## Al1 Te1 Zr1 in P4/nmm, no. 129
r2SCAN results
formation energy from the elements: -0.68 eV per atom

## CaB3O5F in P21
r2SCAN results
formation energy from the elements: -2.86 eV per atom

## Cu1 La2 O6 Pa1 in P6₃/mmc, no. 194
r2SCAN results
formation energy from the elements: -3.39 eV per atom

## Ni4 O5 Zn1 in I4/m, no. 87
r2SCAN results
formation energy from the elements: -1.24 eV per atom